Crystal & Symmetry & Theory & Enthalpy of formation [eV atom⁻¹] \\
\hline
Bi2HgPuO8 & Cmmm & DFT-r2SCAN & -1.44 \\
RbK3In2Br6 & C2/m & r2SCAN+rVV10 & -1.54 \\
C12H15ClN2O2S & P-1 & r2SCAN+rVV10 & -0.22 \\
Ir3InGa2 & P4/mmm & DFT-r2SCAN & -0.36 \\
SrAuAl2 & Cmcm & DFT-r2SCAN & -0.58 \\
C18H10S2 & P21/c & r2SCAN+rVV10 & 0.04 \\
La2Rh4PtB4 & Fmmm & DFT-r2SCAN & -0.75 \\
ScHf2Sb & Cmcm & DFT-r2SCAN & -0.60 \\
Ba2ErNbO6 & Fm-3m & DFT-r2SCAN & -3.43 \\
La2AgGa3 & P3m1 & DFT-r2SCAN & -0.64 \\
Ra2PtCmO6 & Fm-3m & DFT-r2SCAN & -2.35 \\
ScPt5P & P4/mmm & DFT-r2SCAN & -0.92 \\
VCoAs & F-43m & DFT-r2SCAN & -0.38 \\
BaN & C2/m & r2SCAN+rVV10 & -0.65 \\
Mo2AlB2 & P4/mbm & DFT-r2SCAN & -0.50 \\
LiAc(CO3)2 & C2/c & DFT-r2SCAN & -2.37 \\
VNiPd2As2 & Pmc21 & DFT-r2SCAN & -0.41 \\
Ca3Mg2Ni13 & R-3m & DFT-r2SCAN & -0.11 \\
BaAl2Si2 & Pnma & DFT-r2SCAN & -0.37 \\
Zr3CoSi2 & Pnma & DFT-r2SCAN & -0.77 \\
Ag3SeS & C2/m & DFT-r2SCAN & -0.03 \\
HfTaCo2 & Cmcm & DFT-r2SCAN & -0.28 \\
K2BiHCl6 & P1 & r2SCAN+rVV10 & -1.55 \\
CsNaVTe3 & Cmcm & r2SCAN+rVV10 & -0.82 \\
CrIrPt2 & P4mm & DFT-r2SCAN & -0.23 \\
Y6GeTe3S2 & C2/m & r2SCAN+rVV10 & -1.79 \\
Ag3Cd2PuO6 & C2/m & DFT-r2SCAN & -1.36 \\
Rh2Ir7 & P-31m & DFT-r2SCAN & -0.02 \\
ZrTi2In4 & I4/mmm & DFT-r2SCAN & -0.25 \\
Sr5Al5Ge & P-6m2 & DFT-r2SCAN & -0.36 \\
Hf3Cu4Zn2 & C2/m & DFT-r2SCAN & -0.17 \\
Ca2ZnGa3Al4 & P-4m2 & DFT-r2SCAN & -0.36 \\